First-principles data

| crystal | symmetry | system | method | remark | result |
|---|---|---|---|---|---|
| NbSe2 | P63/mmc | - | PBE+D3(BJ) | - | DOS near E<sub>F</sub> (about ±0.2 eV) 0.856 states/eV per atom |
| orthorhombic MgGeN<sub>2</sub> (100) | Pna2<sub>1</sub>, orthorhombic | 11.1 Å film | DFT-LDA | - | electron affinity χ 3.7 eV |
| AuCuSn<sub>2</sub> intermetallic | - | slab model of the (10-10) surface, about 8 Å thick, with Ag for the outermost Sn | GGA-PBE | - | nearest-neighbor distance averaged over all atoms 2.627 Å; geometric thickness (center to center of the outermost atoms) 5.276 Å; nearest-neighbour distance from a substitution site to the rest of the slab 2.619 Å |
| 2H-SiC | P63mc | (10-10) surface, 13.4 Å film, hydrogen-capped | GGA-PBE | - | electron affinity χ 2.3 eV |
| Nb5C2N3 | Cm | Hf substituting for Nb (site 3 of 5), 1 in 15 | SevenNet-0 (machine-learned potential) | - | substitutional energy -0.9 eV |
| Ge<sub>2</sub>SSe | P2<sub>1</sub>/m, monoclinic | - | PET-OMAD-S (machine-learned potential) | doubtful: it includes the strain energy of another functional's geometry | formation enthalpy -0.2 eV/atom |
| Hg3B2O6 | R-3c | sheet, 2 layers | HSE06@PBE | - | electron affinity χ 3.3 eV |
| GaAlSb2 | P3m1 | - | MACE-MPA-0 (machine-learned potential) | - | volume per atom 30 Å^3/atom |